Simulation summary

Formula; Space group; Case; Theory; Result
CoFeAs4; P2/m; -; HSE12s; "density of states within about 0.4 eV of the Fermi energy 0.100 states/eV per atom; spin polarization near the Fermi level 42.74 %; largest local magnetic moment (spin contribution) 1.173 μ_B"
CdI2-type palladium ditelluride; -; Fe(Pd) center, on 1 of 9 sublattice sites; SevenNet-l3i5 (machine-learned potential); substitutional energy 0.6 eV